Computed values

| Crystal | Space group | System | Method | Result | lab value |
|---|---|---|---|---|---|
| CsKTe | P4/nmm | - | r²SCAN+rVV10 | lattice thermal conductivity along the most conductive direction at 300 K (BTE, r2SCAN) 0.96 W m-1 K-1 | - |
| ZnMoO4 | P2/c | - | DFT (r2SCAN) | lattice thermal conductivity along the most conductive direction at 300 K (BTE, r2SCAN) 5.39 W m-1 K-1 | - |
| Mg$_2$CdZnS$_4$ | Pmn2$_1$ | temperature: 300 | r²SCAN+rVV10 | lattice thermal conductivity along the most conductive direction at 300 K (BTE, r2SCAN) 9.20 W m-1 K-1; isotopically pure average lattice thermal conductivity at 300 K (r2SCAN, BTE) 7.86 W m-1 K-1; four-phonon (4ph) share of scattering among the phonons responsible for heat transport at 300 K from the Peierls–Boltzmann equation in r2SCAN 10.8 %; phonon mean-free-path at a normalised accumulated thermal conductivity of 0.5 at 300 K (Peierls–Boltzmann equation, r²SCAN) 159.1 nm; r2SCAN phonon thermal conductivity in the a direction at 300 K from Boltzmann transport theory 9.20 W m-1 K-1; b-axis κ$_l$ at T = 300 K obtained by solving the BTE with the r²SCAN functional 6.26 W m-1 K-1 | - |
| Al$_2$GeSe | I$\bar{4}$2d | - | DFT (r2SCAN) | lattice thermal conductivity along the most conductive direction at 300 K (BTE, r2SCAN) 23.03 W m-1 K-1; r2SCAN gain in phonon thermal conductivity at 300 K with all elements monoisotopic 6.39 % | - |
| scheelite-type SrMoO$_4$ | I4$_1$/a | - | DFT (r2SCAN) | lattice thermal conductivity along the most conductive direction at 300 K (BTE, r2SCAN) 3.88 W m-1 K-1; proportion of κ$_{lat}$ remaining with grain-boundary scattering in 50 nm grains at 300 K (r²SCAN meta-GGA) 70.5 % | - |
| Ca(N$_3$)$_2$ | Fddd | - | DFT (r2SCAN) | lattice thermal conductivity along the most conductive direction at 300 K (BTE, r2SCAN) 2.87 W m-1 K-1 | - |
| LaScS3 | Pnma | - | DFT (r2SCAN) | lattice thermal conductivity along the most conductive direction at 300 K (BTE, r2SCAN) 2.68 W m-1 K-1 | - |
| hexagonal CdS | - | temperature: 300 | r²SCAN+rVV10 | lattice thermal conductivity along the most conductive direction at 300 K (BTE, r2SCAN) 10.77 W m-1 K-1; isotopically pure average lattice thermal conductivity at 300 K (r2SCAN, BTE) 10.78 W m-1 K-1; four-phonon (4ph) share of scattering among the phonons responsible for heat transport at 300 K from the Peierls–Boltzmann equation in r2SCAN 39.3 %; phonon mean-free-path at a normalised accumulated thermal conductivity of 0.5 at 300 K (Peierls–Boltzmann equation, r²SCAN) 87.0 nm; r2SCAN phonon thermal conductivity in the a direction at 300 K from Boltzmann transport theory 10.12 W m-1 K-1; b-axis κ$_l$ at T = 300 K obtained by solving the BTE with the r²SCAN functional 10.12 W m-1 K-1 | thermal conductivity = 14 W/(m K) (greenockite, in the basal plane) |
| Zn3WN4 | Pmn21 | - | DFT (r2SCAN) | lattice thermal conductivity along the most conductive direction at 300 K (BTE, r2SCAN) 41.08 W m-1 K-1 | - |
| TlYTe4 | P4/nbm | - | DFT (r2SCAN) | lattice thermal conductivity along the most conductive direction at 300 K (BTE, r2SCAN) 0.78 W m-1 K-1; r2SCAN gain in phonon thermal conductivity at 300 K with all elements monoisotopic 0.54 % | - |
| AuAsS | Pca2$_1$ | - | r²SCAN+rVV10 | lattice thermal conductivity along the most conductive direction at 300 K (BTE, r2SCAN) 20.77 W m-1 K-1 | - |
| Ca6N3IBr2 | P-3m1 | - | DFT (r2SCAN) | lattice thermal conductivity along the most conductive direction at 300 K (BTE, r2SCAN) 5.31 W m-1 K-1 | - |
| Li$_7$TaO$_6$ | P1 | temperature: 300 | DFT (r2SCAN) | lattice thermal conductivity along the most conductive direction at 300 K (BTE, r2SCAN) 3.50 W m-1 K-1; isotopically pure average lattice thermal conductivity at 300 K (r2SCAN, BTE) 3.22 W m-1 K-1; four-phonon (4ph) share of scattering among the phonons responsible for heat transport at 300 K from the Peierls–Boltzmann equation in r2SCAN 16.9 %; phonon mean-free-path at a normalised accumulated thermal conductivity of 0.5 at 300 K (Peierls–Boltzmann equation, r²SCAN) 23.0 nm; r2SCAN phonon thermal conductivity in the a direction at 300 K from Boltzmann transport theory 3.33 W m-1 K-1; b-axis κ$_l$ at T = 300 K obtained by solving the BTE with the r²SCAN functional 3.21 W m-1 K-1 | - |
| Sr2BeO3 | C2/c | temperature: 300 | DFT (r2SCAN) | lattice thermal conductivity along the most conductive direction at 300 K (BTE, r2SCAN) 3.44 W m-1 K-1; isotopically pure average lattice thermal conductivity at 300 K (r2SCAN, BTE) 2.63 W m-1 K-1; four-phonon (4ph) share of scattering among the phonons responsible for heat transport at 300 K from the Peierls–Boltzmann equation in r2SCAN 8.6 %; phonon mean-free-path at a normalised accumulated thermal conductivity of 0.5 at 300 K (Peierls–Boltzmann equation, r²SCAN) 12.5 nm; r2SCAN phonon thermal conductivity in the a direction at 300 K from Boltzmann transport theory 2.90 W m-1 K-1; b-axis κ$_l$ at T = 300 K obtained by solving the BTE with the r²SCAN functional 2.26 W m-1 K-1 | - |
| Sr$_3$MoO$_6$ | R$\bar{3}$ | - | DFT (r2SCAN) | lattice thermal conductivity along the most conductive direction at 300 K (BTE, r2SCAN) 5.64 W m-1 K-1 | - |
| SrZn$_2$O$_3$ | Cmc2$_1$ | temperature: 300, grain: 20 | DFT (r2SCAN) | lattice thermal conductivity along the most conductive direction at 300 K (BTE, r2SCAN) 5.32 W m-1 K-1; isotopically pure average lattice thermal conductivity at 300 K (r2SCAN, BTE) 4.47 W m-1 K-1; four-phonon (4ph) share of scattering among the phonons responsible for heat transport at 300 K from the Peierls–Boltzmann equation in r2SCAN 9.3 %; phonon mean-free-path at a normalised accumulated thermal conductivity of 0.5 at 300 K (Peierls–Boltzmann equation, r²SCAN) 13.8 nm; r2SCAN phonon thermal conductivity in the a direction at 300 K from Boltzmann transport theory 3.40 W m-1 K-1; b-axis κ$_l$ at T = 300 K obtained by solving the BTE with the r²SCAN functional 4.53 W m-1 K-1 | - |